Simulation summary

We ran detailed balance with unit sticking on optB88-vdW//rev-vdW-DF2 on MoF4 surface species on a Mo3Si(110) slab with silicon termination (remark: the same calculation in rev-vdW-DF2 missed its lab check on binding energies; a bond is so stretched that an adsorbate may be little more than its pieces) and found that its log10(k_d/s⁻¹) for desorption at 200 °C is -15.9, its log10(k_d/s⁻¹) for desorption at 300 °C is -9.8 and its log10(k_d/s⁻¹) for desorption at 400 °C is -5.6.

We ran ωB97M-V//r²SCAN+rVV10 on EtSH adsorbed on bare monoclinic HfO2(-111) (coverage 0.76 per nm², reacted: split into C2H5S (on Hf) and H (on O), 1 S-H bond opened) (remark: not checked against measurements; other products may be lower) and found that its reactive adsorption energy from the gas (negative if exothermic) is -1.75 eV.